Calculated properties

With DFT (r2SCAN), we obtain for an O atom (bonded to 1 In and 2 Zn; 2.60 Å from the defect) at an O vacancy holding one H (charge -1; as H on metal; the missing O was bonded to 2 In and 2 Zn; nearest metals Zn at 1.8 Å, In at 1.8 Å, Zn at 2.3 Å, In at 2.3 Å and Zn at 3.3 Å) in In-Zn-O in the amorphous phase (In:Zn at. ratio 2:1) (remark: such values missed their lab check; a learned potential made the glass; the structure isn't a minimum in HSE06; it may ionize in a larger cell; metals trap two of the electrons, and in HSE06 such forms are almost never as stable as charge +1) a quadrupole coupling C_Q of ¹⁷O of 3.67 MHz and a field-gradient asymmetry η of 0.80.

Calculations on the band of the twist of CH2 bonded to C and three Ru (one mode per cell) at the reacting site before the step ZnEt* → Zn* + Et* (earlier: ZnEt2 dissociates at its bond to Et) on uncovered (0001) face of ruthenium (cell area 1.0 nm²) with rev-vdW-DF2 (remark: not checked against measurements) yield an infrared intensity (per cell, field normal to the surface) of 0.0 km/mol.

With PBEsol on HSE06 geometries, we obtain for Hf-site Ca complexed with Hf-site Sn in m-hafnium(IV) oxide (charge -1, spin 1/2, about C1 symmetry, nucleus: Hf with 7 O at 2.03 to 2.28 Å, 3.84 Å from the atom with the most spin) (remark: this charge is never the stable one) a net spin on the atom (in its Voronoi cell) of 0.002 electrons.

Calculations on the reaction OH* + EtSH → SEt* + H2O (surface group's replacement) on hydroxylated wurtzite ZnO(0001), with 5.6 bridging OH per nm² (1.08 nm² cell) with rev-vdW-DF2//r2SCAN+rVV10 (remark: not checked against measurements; a higher saddle may lie on the way; the polar slab has an unscreened field; the product isn't quite the equation's; the saddle covers only a later part of the step; the saddle covers only part of the step) yield a reverse barrier (from the adsorbed products) of 0.01 eV.

Calculations on magnesium-doped Hf0.25Zr0.75O2 in the polar Pca2_1 phase, Mg on 3.12% of cation sites with compensating V_O on 1.56% of O sites (fully relaxed, single Zr24Hf7MgO63 SQS) with r2SCAN+rVV10 (remark: not checked against measurements) yield a mean optical permittivity of 4.91.

Calculations on Ca on Al's site next to a vacancy of Al in wurtzite AlN in P63mc (net spin 0 μB at charge 0 and 1 μB at charge -1) with DD-r2SCAN (remark: a lower electronic state was found; such values missed their lab check) yield a relaxation energy (charge 0, from the geometry of charge -1) of 1.18 eV, a Huang Rhys factor (charge 0, from the geometry of charge -1) of 17, an effective phonon energy (charge 0, along the 0/-1 configuration coordinate) of 62 meV, a relaxation energy (charge -1, from the geometry of charge 0) of 1.20 eV, a Huang Rhys factor (charge -1, from the geometry of charge 0) of 19 and an effective phonon energy (charge -1, along the 0/-1 configuration coordinate) of 58 meV.

With DFT (r2SCAN), we obtain for an added Sn atom in cobalt disilicide in Fm-3m, no. 225 (having replaced one Si by kick-out, that Si pushed off its site) a Bader charge of Sn of 0.53 e, a magnetic moment of Sn of 0 μB, a relaxation volume of 21.8 Å³, a shortest Sn-Co distance of 2.41 Å and a shortest Sn-Si distance of 2.53 Å.

Calculations on the reaction MoCp(CO)2(NO)* → MoCp(CO)2* + NO* on Mo(110) precovered with 11.4 O per nm² (surface cell area 1.75 nm²) with r2SCAN+rVV10//rev-vdW-DF2 (remark: the same calculation in rev-vdW-DF2 missed its lab check on clean surfaces' barriers; the layer has a lower arrangement that the search missed; the layer rearranges into a higher form than its reference, and a lower one may exist) yield an energy of the transition state relative to the gas-phase reactant of -2.69 eV and an energy of the transition state less that on the clean surface, both relative to the gas of 3.57 eV.

With HSE06-D3(BJ)//r2SCAN+rVV10, we obtain for the reaction O-H* + O-SiH2(NEt2)* → (O)2SiH2* + HNEt2 (later ligand exchange; following O-H* + SiH2(NEt2)2 → O-SiH2(NEt2)* + HNEt2; the grafted Si is bonded to one O of the surface) on α-cristobalite SiO2(101) surface with 4.9 single silanol groups/nm² (1.63 nm² supercell) (remark: r2SCAN+rVV10 missed its lab check on barriers) an activation barrier of 0.69 eV and a reverse barrier (from an intermediate) of 0.93 eV.

Calculations on an extra Rh atom in amorphous LaAlO3 (charge +2, Fermi level at mid-gap, mean over cells' lowest sites) with DD-PBE0 on r2SCAN geometries (remark: not checked against measurements; a learned potential made the glass) yield a solution energy (against a free Rh atom) of -2.77 eV.

Calculations on HCl attack on a Sn(OH)F2-OSn(OH)3 cluster representing SnO2 with Sn–O bond rupture in aqueous medium (extra explicit H2O: 3, etchant: 1 mol/L, preassociated, pathway: metal binds incoming ligand first) with LC-ωPBE-D3(BJ)/SMD//B3LYP-D4 (remark: this method missed its lab check; includes the metal's uptake of water; the metal may hold too few waters; forms with a further bridge, which can be much lower, were left out) yield a Gibbs energy of the reactant complex relative to the separated reactants (25 °C) of -120.5 kJ/mol, a Gibbs energy of the first transition state relative to the separated reactants (Sn-Cl forms, 25 °C) of -95.4 kJ/mol, a Gibbs energy of the intermediate relative to the separated reactants (with the bond whole and a new group other than water on the metal, 25 °C) of -179.3 kJ/mol, a Gibbs energy of the second transition state relative to the separated reactants (Sn-O breaks, 25 °C) of -118.9 kJ/mol and a Gibbs energy of the product complex relative to the separated reactants (25 °C) of -145.1 kJ/mol.

With optB86b-vdW on r2SCAN geometries, we obtain for vacancy-assisted Na migration in tantalum diboride in P6/mmm, no. 191 (substituting for Ta, as a complex with a vacant Ta site) (remark: not checked against measurements; a structure wasn't relaxed in its final electronic state) a solute-vacancy binding energy (positive if they attract) of -0.01 eV.

Calculations on polar orthorhombic (Pca21) Hf0.5Zr0.5O2 with Zn on 3.12% of the cation sites and W on 3.12% of the cation sites (stress-free, one quasi-random Hf15Zr15ZnWO64 cell, uniform polarization reversal through the tetragonal structure) with r2SCAN+rVV10 (remark: the tetragonal structure is no minimum here, so the path may pass by others) yield a mean travel of the anions relative to the cations of 0.563 Å and an effective charge of an anion over its travel of -1.97 e.

Calculations on an O vacancy decorated with a single H in a-In-Ga-Sn-Zn-O (In:Ga:Sn:Zn = 2:1:1:2) (charge: +1, H–In bonds: 1.78 Å and 2.19 Å, nearest O to H: 2.65 Å) with DFT (r2SCAN) (remark: a learned potential made the glass; this method's wavenumbers just missed their lab check) yield a highest harmonic wavenumber of H of 1620 cm-1 and a Bader charge of H of -0.43 e.

Calculations on Ar trapped at a vacancy of O in ruthenia in P4_2/mnm, no. 136 (3 Ru and 9 O around the argon atom) with PBEsol on rescaled r2SCAN geometries (remark: not checked against measurements; run without spin, though r2SCAN would give the crystal moments; the small cell strains the interstitial, raising its energy) yield a binding energy of interstitial Ar to the vacancy (positive if they attract, without zero-point energy) of 5.08 eV and a binding energy of interstitial Ar to the vacancy (positive if they attract, with zero-point energy from r2SCAN) of 5.09 eV.

Calculations on an O atom (of a hydroxyl; neighbours Ga at 1.92 Å (which has 4 O), In at 2.14 Å (5 O); H at 1.007 Å; 1.01 Å from the defect) at interstitial H (charge -1; as a hydroxyl; nearest metals Ga at 2.3 Å, Ga at 2.5 Å, In at 2.5 Å, In at 3.2 Å and In at 3.2 Å) in amorphous In-Ga oxide (In:Ga = 1:1) with LAK ΔSCF on r2SCAN geometries (remark: a learned potential made the glass; metals trap two of the electrons, and in HSE06 such forms are almost never as stable as charge +1; includes a lasting rearrangement of the glass; without the cell's charged background, about 0.2 eV higher per unit of positive charge) yield a core-level O 1s binding-energy shift (relative to its element's mean in the defect-free film) of 0.94 eV.

With r2SCAN on r2SCAN+rVV10 geometries, we obtain for a surface In atom (bonded to 3 P, and to Cl of the adsorbate; 0.3 Å below the adsorbate-free surface's top heavy atom) beside the adsorbed product of the step TiCl4 → TiCl3* + Cl* on pristine InP (110) facet (areal coverage of 0.68 per square nanometer) (remark: the product may have lower forms) a Bader charge of In (ground state) of 1.09 e and a Bader charge of In (with the core hole, counting its charge) of 1.27 e.

With PBEsol ΔSCF on r2SCAN+rVV10 geometries, we obtain for a surface Zr atom (bonded to 6 O, and to O of the adsorbate; 1.3 Å below the adsorbate-free surface's top heavy atom) beside reacted dicobalt hexacarbonyl tert-butylacetylene (rearranged) on hydroxylated monoclinic ZrO2(-111), with 4.5 bridging OH per nm² (coverage 0.75 per nm²) (remark: its lab check passed, but had no case like this; its calibration, in a metal, may not carry over; other products may be lower; less sure for a transition metal in a compound) a core-level Zr 3d5/2 binding energy (from the vacuum level of the adsorbate-free surface, calibrated to one measured line) of 185.88 eV.

Calculations on an In atom (with a share of the trapped electrons; neighbours O at 2.15, 2.17, 2.23, 2.32 and 2.33 Å; nearest metal Ga at 3.03 Å; 1.99 Å from the defect) at an O vacancy with one H 2.2 Å away (charge -1; as H on metal; the missing O was bonded to 4 In; the metals nearest to the vacant site are In at 1.8 Å, In at 2.0 Å, In at 2.4 Å, In at 2.6 Å and In at 3.7 Å) in non-crystalline In–Ga–Zn oxide with [In]:[Ga]:[Zn] = 3:1:1 with LAK ΔSCF on r2SCAN geometries (remark: not checked against measurements; a learned potential made the glass; it may ionize in a larger cell; metals trap two of the electrons, and in HSE06 such forms are almost never as stable as charge +1; without the cell's charged background, about 0.2 eV higher per unit of positive charge) yield a core-level In 3d binding-energy shift (relative to its element's mean in the defect-free film) of -0.23 eV.

With HSE06-D3//r2SCAN+rVV10, we obtain for MgCp2 adsorbed on hydroxylated α-Al2O3(0001), with 15.3 bridging OH per nm² (molecular adsorbate, areal density 0.73 nm⁻²) (remark: not checked against measurements; partly dissociated, with a bond stretched by over 18%) an adsorption energy (negative if bound) of -1.44 eV.

Calculations on vacancy-assisted Ti migration in ruthenium monoaluminide in Pm-3m, no. 221 (Ti substituting for Ru together with an Ru vacancy as the initial state, whose lowest-energy solute-vacancy complex places Ti on an Al site) with DFT (r2SCAN) (remark: not checked against measurements; the host rearranges differently round the pair and the lone vacancy) yield a solute-vacancy binding energy (positive if they attract) of 0.59 eV.

With PBEsol on HSE06 geometries, we obtain for Sc on Hf's site next to Si on Hf's site in HfZrO4 in Pc (polar orthorhombic phase, Hf and Zr in alternate (001) planes, charge 0, spin 1/2, about C1 symmetry, nucleus: Zr with 7 O at 2.04 to 2.34 Å, 3.53 Å from the atom with the most spin) (remark: a lower, rearranged state exists; the isotropic part lacks core polarization) an axial ⁹¹Zr hyperfine coupling b (A∥ = a + 2b) of -0.23 MHz.

With hybrid DFT (HSE06), we obtain for Pt_Si near the interface of HfO2/SiO2 on Si-strained Si0.75Ge0.25(001) (3.1 Å into Si0.75Ge0.25 from interface 1 (top (001) face of Si0.75Ge0.25, in contact with SiO2)) (remark: one site in one model) a transition level above valence band of Si0.75Ge0.25 (0/-1) of 0.54 eV and a transition level above valence band of Si0.75Ge0.25 (-1/-2) of 0.90 eV.

With DFT-PBEsol, we obtain for Ru substituting for Mo at the (112)[1-10] symmetric tilt grain boundary in C11b MoSi2 (one solute atom per 0.82 nm²) (remark: not checked against measurements) a segregation energy from a substitutional site in bulk MoSi2 (negative if bound) (most stable site) of -0.30 eV.